When the (010) surface of Ca2ScBiO6 (P21/c) (11.5 Å film) is calculated with SevenNet-l3i5+D3(BJ) (machine-learned potential), the surface energy per unit area is 1.43 J m-2.
We ran GGA-PBEsol on a (0001) film of Co2Si3 (~9 Å thick, outermost Si replaced by Ge) and found that its E_vac − E_F is 4.76 eV.
We ran MS-B86bl on TaGe (P213) and found that its calculated bandgap energy is 0.00 eV.
When AlGaAg2Se4 (I-4) is calculated with revTPSS, the calculated largest gap near E_F is 0.981 eV and the calculated energy gap between occupied and unoccupied states is 0.981 eV.
When Sn5Pb3S2Se2Te4 (I4mm) is calculated with PET-OMat-S (machine-learned potential), the formation energy per atom is -0.38 eV per atom.
When the SnMn2F6 (11-20) surface (P-31m) (t_film = 11.1 Å) is calculated with HSE, the surface energy per unit area is 0.24 J m-2.
We ran TM on the CuSrS2 (0 0 1) surface (Cmcm) (t_film = 9.0 Å) and found that its calculated minimum direct band gap is 0.890 eV.
When a neutral S vacancy defect (Vac_S) in Sc3Sb2S (P-3m1) (24-atom supercell) is calculated with HSE, the density of states within about 0.4 eV of the Fermi energy is 0.318 states/eV per atom.
When the Ag2SrTe2 (1 0 0) surface (I4/mmm) (t_film = 4.2 Å) is calculated with HSE, the E_vac − E_CBM is 3.14 eV.
When the RhZnLaGe2 (1 0 0) surface (I-4m2) (t_film = 6.2 Å) is calculated with HSE, the E_vac − E_F is 3.75 eV.
We ran PBEsol+DMFT on TiBr2Cl (Ama2) and found that its highest long-lived on-site d-electron moment in the paramagnetic (PM) phase is 0.504 μB, its instantaneous d-shell moment (maximum over sites) is 1.426 μB and its QP mass enhancement is 1.524.
When Mn2CoZn (P4mm) is calculated with GGA-PBEsol (remark: doubtful), the a-axis lattice constant is 2.835 Å and the c-axis lattice parameter is 5.662 Å.
We ran RS-DDH on MgBaS2O8 (R-3) and found that its calculated bandgap energy is 10.00 eV.
We ran r²SCAN on SrAg2GaSn (Imm2) and found that its a-axis lattice constant is 4.411 Å, its lattice parameter b is 4.587 Å and its c-axis lattice parameter is 11.63 Å.
When PtHfS2Se2 (P3m1) is calculated with rMGGAC, the calculated largest gap near E_F is 0.884 eV and the calculated energy gap between occupied and unoccupied states is 0.884 eV.
We ran optB88-vdW on Cu substituting for Zn (site 1 of 2) in La4Zn3Si5 (P-6m2) (1 in 9) and found that its density of states within about 0.4 eV of the Fermi energy is 0.461 states/eV per atom.